Simulation summary

Ga2Al2As3P [Pm] was studied in DFT-LDA, where its ΔE_mix vs. Pmc21 GaAlAs2 and Pmc21 GaAlP2 equals 4.586 meV/atom.

Within WC, Ga2Al2AsP3 [No. 6] is found to have a ΔE_mix vs. Pmc21 GaAlAs2 and Pmc21 GaAlP2 of 4.115 meV/atom.

GaAlAsP [No. 26] was studied in MACE-MPA-0 (machine-learned potential), where its ΔE_mix vs. Pmc21 GaAlAs2 and Pmc21 GaAlP2 equals 3.533 meV/atom.